Within r²SCAN, an O atom (bonded to 1 In, 1 Ga and 2 Zn; 3.39 Å from the defect) at an O vacancy holding one H (charge +1; as H on metal; the missing O was bonded to 2 Ga and 1 Zn; nearest metals Ga at 1.9 Å, Zn at 1.9 Å, Ga at 2.4 Å, Ga at 3.7 Å and Zn at 3.9 Å) in amorphous multicomponent oxide with In, Ga and Zn cations in a mole ratio of 1:3:2 (remark: such values missed their lab check; a learned potential made the glass) is found to have a ¹⁷O quadrupole coupling C_Q (eQV_zz/h) of -1.62 MHz and an asymmetry ηQ of the quadrupole coupling tensor of 0.79.
Within optB88-vdW//r2SCAN+rVV10, the reaction O-H* + SiMe3(NMe2) → O-SiMe3* + HNMe2 (SiMe3(NMe2) = (dimethylamino)trimethylsilane) on amorphous SiO2 with 4.1 OH per nm² (1.45 nm² cell) (remark: r2SCAN+rVV10 missed its lab check on barriers; one patch of a glass that a learned potential made; the saddle may be that of another motion; the slab has a lower form) is found to have a transition-state energy relative to the adsorbed state of 0.62 eV and an energy of the transition state with respect to the separated reactants of -0.68 eV.
Within r2SCAN ΔSCF, an In atom (with a share of the trapped electrons; neighbours O at 2.16, 2.34, 2.40 and 2.64 Å; nearest metal Ga at 2.94 Å; 2.52 Å from the defect) at an O vacancy holding one H (charge -1; as H on metal; the missing O was bonded to 1 In and 2 Ga; nearest metals Ga at 1.9 Å, In at 2.5 Å, Ga at 2.7 Å, In at 3.0 Å and In at 3.6 Å) in amorphous multicomponent oxide with In, Ga and Zn cations in a mole ratio of 1:2:1 (remark: not checked against measurements; a learned potential made the glass; metals trap two of the electrons, and in HSE06 such forms are almost never as stable as charge +1; includes a lasting rearrangement of the glass; without the cell's charged background, about 0.2 eV higher per unit of positive charge) is found to have an In 3d core-level binding energy shift relative to the In average in the defect-free film of -0.73 eV.
PhSH adsorbed on hydroxylated monoclinic ZrO2(-111), with 4.5 bridging OH per nm² (coverage 0.75 per nm², reacted: split into C6H5S (on Zr) and H (on O), 1 S-H bond opened) was studied in HSE06-D3//r2SCAN+rVV10 (remark: not checked against measurements; other products may be lower), where its energy of reactive adsorption from the gas phase, negative for exothermic adsorption equals -1.88 eV.
The etch step (*Si)GeF3 + F2(g) → *SiF + GeF4(g) (F2 breaking the last Ge-Si back bond; once the site has reacted with 2 F2) on Si₀.₅Ge₀.₅(100)-(2×1) surface, each dimer atom capped by one F (starting geometry around one Ge atom: Ge-F bonds of 1.70, 1.74 and 1.75 Å, Ge-Si bond of 2.38 Å, in a cell of 1.22 nm²) was studied in r2SCAN+rVV10 (remark: one random arrangement of the alloy), where its zero-point energy correction to the pre-reaction adsorption energy equals 0.02 eV and its zero-point vibrational energy correction to the overall reaction energy, separated reactants to separated products equals 0.05 eV.
Within r²SCAN, CoSi₂ (cobalt disilicide) (#225) (fluorite structure, [100] tension superimposed on a constant hydrostatic tension of 2 GPa, other stress components relaxed, stress and strain relative to the hydrostatic state) (remark: run without spin, though a magnetic state lies lower at the highest stress; past the first instability in r2SCAN) is found to have an ε_trans along [010] at ε_axial = +45% of -9.0 %, an ε_trans along [010] at ε_axial = +47.5% of -9.2 %, an ε_trans along [010] at ε_axial = +50% of -9.4 %, an ε_trans along [010] at ε_axial = +52.5% of -9.5 %, an ε_trans along [010] at ε_axial = +55% of -9.7 % and an ε_trans along [010] at ε_axial = +57.5% of -9.8 %.
an isolated Ca⁰–Nb⁰ atom pair (lowest electronic state found, relative to the separated-atom limit) was studied in scalar-relativistic Hartree-Fock (remark: not checked against measurements), where its interaction energy at a separation of 2 Å equals 3.827 eV, its interaction energy at a separation of 2.2 Å equals 1.994 eV and its interaction energy at a separation of 2.4 Å equals 0.938 eV.
Within ωB97M-V/SMD//B3LYP-D4 with no outer waters, the uncharged aqueous species [SnCl₄(H₂O)₂] (six-coordinate octahedral, total spin 0) is found to have a partial charge on Sn from IAO population analysis of 1.45 e, an average IAO charge per Cl ligand of -0.46 e, an average H2O ligand charge (IAO) of 0.20 e and a partial charge on the most positive H atom from intrinsic atomic orbital analysis of 0.449 e.
the gas-phase reaction Al(CH3CH(CH2)CH3)2(hfac) → Al(CH3CH(CH2)CH3)(hfac) + CH3CH(CH2)CH3 (hfac: hexafluoroacetylacetonate) was studied in a collision-limit estimate on ωB97M-V//PBE0-D3(BJ) with Lindemann falloff (remark: not checked against measurements), where its log10(k_max / s⁻¹) at 300 °C in 100 Pa N₂, with k_max an upper bound on the rate constant equals -0.8.
Within HSE06 on r2SCAN geometries, an O atom (bonded to 1 In and 2 Ga; 2.79 Å from the defect) at an O vacancy (charge 0; the missing O was bonded to 2 Ga and 1 Zn; nearest metals Ga at 1.5 Å, Ga at 1.8 Å, Ga at 3.2 Å, Zn at 3.3 Å and Zn at 3.4 Å) in amorphous multicomponent oxide with In, Ga and Zn cations in a mole ratio of 1:1:2 (remark: such values missed their lab check; a learned potential made the glass; includes a lasting rearrangement of the glass) is found to have a ¹⁷O quadrupole coupling C_Q (eQV_zz/h) of 6.27 MHz.
the reaction Al(N(CH3)2)2(acac)* → Al(N(CH3)2)(acac)* + N(CH3)2* on Al/Co-terminated CoAl(110) (acac: acetylacetonate) was studied in RPBE//rev-vdW-DF2 (remark: this method puts whole depositions too far uphill), where its reaction energy with each species adsorbed separately equals -0.93 eV.
Within r2SCAN + T-matrix and Boltzmann transport, Zn on Al's site in α-Al2O3 (R-3c) (charge -1, no free-carrier scattering, 1e20 defects/cm³, 300 K, relaxation-time approximation) (remark: this method missed its lab check on dopants that give free carriers; the defect's scattering is probably a little low) is found to have a phonon frequency at 50% thermal conductivity accumulation of 4.2 THz and a phonon mean free path Λ corresponding to a normalized cumulative thermal conductivity of 50% of 46 nm.
Within PBE0-D3(BJ)//ωB97X-D3(BJ), the gas-phase dissociative ionization e⁻ + Co(OMe)2 → Co(OMe) + OCH3⁺ (rearranged) + 2 e⁻ (remark: not checked against measurements; a ground state's spin is unsure) is found to have a thermodynamic threshold energy at 0 K of 11.11 eV.
the gas-phase reaction [Cu(NMe2)]2 → 2 Cu(NMe2) was studied in PBE0-D3(BJ) (remark: not checked against measurements), where its reaction enthalpy for dissociation at 298 K equals 238.9 kJ/mol and its molar reaction entropy Δ_rS_m at 298 K and 1 bar equals 197 J/(mol K).
Within CCSD(T)//ωB97X-D3(BJ), the gas-phase dissociation Ge(OH)(OiPr) → Ge(OH) + OiPr (remark: not checked against measurements) is found to have a BDE at 0 K of 4.17 eV.
the reaction SiH2F2* → SiH2F* + F* on Si-terminated PtSi(011) (axes b < a < c) was studied in harmonic transition-state theory on RPBE//rev-vdW-DF2, where its base-10 logarithm of the per-site reverse rate constant in s⁻¹ at 300 °C and unit coverages equals -5.1 and its log10 of the reactive sticking coefficient at 300 °C equals -12.9.
An Au-on-In substitution (Au_In) in InP (indium phosphide) (spin-polarized, total moment 3 μB at charge state +1 and 2 μB at charge state 0) was studied in HSE (remark: the spin is unsure), where its configuration-coordinate difference ΔQ between the q = +1 and q = 0 equilibrium geometries equals 2.97 amu^½ Å and its maximum atomic displacement between charge states +1 and 0 equals 0.13 Å.
Within r2SCAN+rVV10//rev-vdW-DF2, formation of TiF₃* and C₂H₆* from Ti(C₂H₅)F₃* and H* on Al-terminated γ-TiAl(110) (remark: this method puts whole depositions too far uphill; the energy of spin polarization is rev-vdW-DF2's; the slab's lower magnetic state isn't used) is found to have a reaction energy with each species adsorbed separately of 0.69 eV.
an isolated K⁰–Xe⁰ atom pair (for the lowest state found, signed by the polarity of the xenon end) was studied in scalar-relativistic r2SCAN, where its electric dipole moment at an internuclear distance of 3.25 Å equals 2.50 D, its electric dipole moment at an internuclear distance of 3.5 Å equals 2.19 D and its electric dipole moment at an internuclear distance of 3.75 Å equals 1.81 D.
gaseous Ni(acac) (name: (acetylacetonato)nickel) was studied in ωB97X-D3(BJ), where its Hirshfeld charge of the nickel atom equals 0.24 e, its Hirshfeld charge of the acetylacetonate ligand equals -0.24 e, its Hirshfeld spin density on Ni equals 0.93 and its Hirshfeld spin population on the acetylacetonato ligand equals 0.07.
Within r²SCAN, an In atom (bonded to 5 O and 1 H; to 5 O without the defect; 1.97 Å from the defect) at interstitial H (charge -1; as H on metal; nearest metals Ga at 1.8 Å, In at 2.0 Å, Ga at 2.9 Å, In at 2.9 Å and In at 3.0 Å) in amorphous InGaZnO4 (remark: not checked against measurements; a learned potential made the glass; usually not the lowest form at this charge; without the cell's charged background, about 0.2 eV higher per unit of positive charge; with the core hole its sign may differ) is found to have an In 1s binding energy shift in the initial-state approximation, relative to the In mean in the pristine film of 0.02 eV and an In 1s binding energy shift without final-state effects, relative to the same atom in the absence of the defect of -0.39 eV.
Within r²SCAN, LuPtSn (#189) (r2SCAN lattice parameters and atomic positions) is found to have a ρ₀λ product along a (constant mean free path approximation) of 47.1 ×10⁻¹⁶ Ω m², a resistivity–mean free path product for transport along c, constant-λ approximation of 14.0 ×10⁻¹⁶ Ω m² and a ρλ (constant λ, from direction-averaged σ) of 26.3 ×10⁻¹⁶ Ω m².
single Mn atom on suspended single-layer 1T-PtS₂ with one V_S in the top face was studied in HSE06+rVV10 on r2SCAN+rVV10 geometries (remark: the same calculation in r2SCAN+rVV10 missed its lab check), where its saddle-point energy for passing through, measured from the free-atom limit equals -1.58 eV and its transition-state energy for passing through the sheet, relative to an adatom on the pristine sheet equals 0.76 eV.
wurtzite-type BeO with zinc substituted on 41.7% of the cation sites (stress-free, Be₂₈Zn₂₀O₄₈ SQS supercell, one configuration) was studied in DFT-LDA (remark: not checked against measurements), where its vL along c at constant D equals 8.66 km s⁻¹.